S adsorbed on clean Rh(100), coverage 13.9 nm⁻², reaction 1/2 S2(g) → S(surface), 1.15 nm^2 surface supercell | RPBE//r²SCAN+rVV10 (remark: r2SCAN+rVV10 missed its lab check; a rebuilt layer, which a real surface needn't reach; r2SCAN+rVV10's magnetism here may be an artefact) | mean energy change of the reaction on going from zero to this coverage: -1.75 eV | incremental reaction energy, averaged from 10.5 per nm² up to this coverage: -0.76 eV
N adsorbed on clean Nb(110), coverage 1.1 nm⁻², reaction N(g) → N(surface), 0.92 nm^2 surface supercell | rev-vdW-DF2//r²SCAN+rVV10 (remark: r2SCAN+rVV10 missed its lab check) | mean energy change of the reaction on going from zero to this coverage: -8.03 eV